First-principles data

Calculations on a (100)-cut slab of Mg$_{2}$LaSnGe (about 9 Å thick) with DFT-HSE06 yield a computed band gap E$_{g}$ of 0.00 eV.

With DFT-r2SCAN, we obtain for Ag replacing Pd (site 1 of 3) in Ca$_{2}$Pd$_{4}$ZnGe$_{3}$ (space group P-4m2) (1 in 16) a D(E) averaged from about 0.4 eV below to about 0.4 eV above E$_{F}$ of 0.469 states/eV per atom.

With DFT-PBEsol, we obtain for Ti$_{3}$CoZn$_{2}$ (space group P4/mmm) a C33 of 161.4 GPa, a C44 of 30.81 GPa, a Poisson's ratio (Voigt–Reuss–Hill average) of 0.386, a longitudinal acoustic velocity (polycrystalline average) of 5.420 km/s, a polycrystalline transverse sound velocity of 2.338 km/s and a Debye temperature from elastic constants of 325.4 K.

With DFT-PBEsol, we obtain for Ag3Te2 (space group P-421m) a K$_{0}$ of 55 GPa.

Calculations on the neutral Sr vacancy in BaSrMg$_{4}$ (space group F-43m) (24-atom cell) with DFT-PBEsol yield a D(E) averaged from about 0.4 eV below to about 0.4 eV above E$_{F}$ of 0.849 states/eV per atom.

With DFT-r2SCAN, we obtain for the (010) Bi$_{3}$SbTe$_{2}$ surface (space group C2/c) (20.9 Å film) an E$_{vac}$ − E$_{F}$ of 3.90 eV.

Calculations on the neutral B vacancy (8-fold site) in ScMoB$_{2}$ (space group Amm2) (28-atom cell) with DFT-PBEsol yield a D(E) averaged from about 0.4 eV below to about 0.4 eV above E$_{F}$ of 0.480 states/eV per atom.

With HISS, we obtain for In$_{2}$Al$_{3}$Sb$_{5}$ (space group I-4m2) a computed smallest direct gap of 1.730 eV and a direction-averaged hole mass m$_{h}$ (harmonic mean) of 0.175 m0.

With WC, we obtain for the (11-20) Sr$_{3}$Bi$_{2}$ surface (space group P-3m1) (14.1 Å film) an EA of 3.14 eV.

With DFT-r2SCAN, we obtain for Cd replacing Al in PtNi$_{3}$Al$_{4}$ (space group I4/mmm) (1 in 16) a D(E) averaged from about 0.4 eV below to about 0.4 eV above E$_{F}$ of 0.437 states/eV per atom.

With DFT-PBEsol, we obtain for BaYCu$_{2}$Ge$_{2}$ (space group P-3m1) a D(E) averaged from about 0.4 eV below to about 0.4 eV above E$_{F}$ of 0.415 states/eV per atom.

With r2SCAN+D3(BJ), we obtain for Bi4SeTe5 (space group P2/m) a median optical transition energy of 2.304 eV.

Calculations on Pt$_{2}$Cu (space group Pnma) with HISS+SOC yield a computed band gap E$_{g}$ of 0.00 eV.

Calculations on Co replacing Rh in IrRh$_{3}$ (space group Pm-3m) (1 in 24) with DFT-HSE06 (remark: doubtful) yield an energy of substitution of -0.45 eV.

With SevenNet-l3i5 (machine-learned potential), we obtain for Ni$_{7}$PtCu (space group Fmm2) a K$_{0}$ of 204 GPa.

With DFT (LDA), we obtain for HgPbSn4TeSSe4 (space group Cmmm) (remark: doubtful: it includes the strain energy of another functional's geometry) an enthalpy of mixing ΔH$_{mix}$ from the Cmmm end members Pb$_{2}$Sn$_{4}$TeSSe$_{4}$ and Hg$_{2}$Sn$_{4}$TeSSe$_{4}$ of 1.282 meV atom⁻¹.

Calculations on Ga4Se3S (space group Cm) with r2SCAN+D3(BJ) yield a cell volume per atom of 23.7 Å³ per atom.

Calculations on a neutral Ga vacancy (site 7 of 7) in Ga7P4As2Sb (space group Cm) (42-atom cell, from the pure elements) with r2SCAN+rVV10 (remark: doubtful: it includes the strain energy of another functional's geometry) yield an energy of formation of 4.42 eV.

Calculations on the neutral Al vacancy (6-fold site) in Ru$_{5}$Al$_{6}$ (space group C2/m) (33-atom cell) with r2SCAN+D3(BJ)-ATM yield a D(E) averaged from about 0.4 eV below to about 0.4 eV above E$_{F}$ of 0.709 states/eV per atom.

With DFT-PBEsol, we obtain for a neutral Al antisite on the Ir site in IrCo$_{5}$Al$_{2}$ (space group Amm2) (32-atom cell) a D(E) averaged from about 0.4 eV below to about 0.4 eV above E$_{F}$ of 1.273 states/eV per atom, a spin polarization around the Fermi energy of -58.30 %, a total spin magnetic moment of the cell of 24.96 μ_B and a highest spin magnetic moment among all atomic sites of 1.375 μ_B.

With OFR2, we obtain for Rh$_{3}$Ni$_{2}$CuAl$_{6}$ (space group C2/m) a D(E) averaged from about 0.4 eV below to about 0.4 eV above E$_{F}$ of 0.453 states/eV per atom.

With PET-OMat-S (machine-learned potential), we obtain for Rb$_{2}$HgGeSe$_{4}$ (space group I-42m) a C44 of 4.59 GPa, a Poisson's ratio (Voigt–Reuss–Hill average) of 0.308, a longitudinal acoustic velocity (polycrystalline average) of 2.359 km/s, a polycrystalline transverse sound velocity of 1.242 km/s and a Debye temperature from elastic constants of 130.7 K.

Calculations on a sheet of CrS2 (space group R3m) (1 layer) with DFT (LDA) yield an EA of 4.97 eV.

Calculations on the (11-20) Zr$_{2}$Se surface (space group P6$_{3}$/mmc) (5.2 Å film) with DFT-r2SCAN yield an average nearest-neighbor distance of 2.734 angstrom, an extent of the slab's atomic coordinates along the surface normal of 4.186 angstrom and a minimum atomic pair distance r$_{min}$ of 2.711 angstrom.